formula	symmetry	functional	splitting of the top two valence bands [eV]
tetragonal Nb2FePtSn2	#122	r2SCAN	0.00
CaPbSe2	P4/mmm	r²SCAN+rVV10	1.47
CsPbVS4	P21/m	r²SCAN+rVV10	0.00
trigonal LaSc(PO4)2	#164	r2SCAN	0.12
monoclinic LaSe2F	#12	r2SCAN	0.64
monoclinic C4H10N8O8	#14	r²SCAN+rVV10	0.02
triclinic C8H3Cl3N2O2	#2	r²SCAN+rVV10	0.01
monoclinic C6H4N2S3	#9	r²SCAN+rVV10	0.00
cubic Cs2PoI6	#225	r²SCAN+rVV10	0.00
monoclinic CsAgZnCl4	#11	r²SCAN+rVV10	0.05
orthorhombic ScAsSe	#62	r2SCAN	0.00
C16H12BrNO	P-1	r²SCAN+rVV10	0.13